Formula  System  Functional  Remark  Shortest Zn-O bond distance [Å]  d_max(Zn–O) [Å]  Zn–Cl bond length to the adsorbate [Å]
pristine wurtzite ZnO(10-10)  surface Zn atom (bonded to 3 O, and to Cl of the adsorbate; 0.1 Å below the adsorbate-free surface's top heavy atom) beside the adsorbed product of the step TiCl3* → TiCl2* + Cl* (earlier: TiCl4 dissociates at its bond to Cl), θ = 0.75 nm⁻²  r2SCAN+rVV10  the product may have lower forms  1.91  1.97  2.48